Calculated properties

r2SCAN+D4 gives Tm2CdS4 (space group Fd-3m) a mass per unit volume of 5.66 g cm⁻³ and a formation energy with respect to competing phases of -20 meV per atom. Measurements on it find a density of 5.64 g/cm³ (spinel, X-ray density).

r2SCAN+rVV10 predicts that Li2HgSnTe4 (space group I-42m) has a mass per unit volume of 5.43 g cm⁻³, a formation energy with respect to competing phases of 7 meV per atom and a cohesive energy (E_coh) of 2.73 eV per atom.